DFT-PBEsol gives PtPdAgGa in P4mm an elastic-constant Debye temperature TD of 277.7 K. DFT-HSE06 gives Ti3Pd5 in P4/mmm (+3% biaxial strain in the (001) plane) a calculated band gap Eg of 0.0 eV. r2SCAN+SOC predicts that TiNbSi4 in F222 has a ΔEf of -0.5 eV per atom. DFT-HSE06 gives Ir4As4Se3S in R3 a density of 10.79 g/cc, a mean nearest-neighbour (NN) spacing of 2.408 Å, a unit cell dimension a of 8.324 Å, a c-axis lattice parameter of 10.29 Å and an avg. NN distance at the As site (4 neighbors) of 2.435 Å.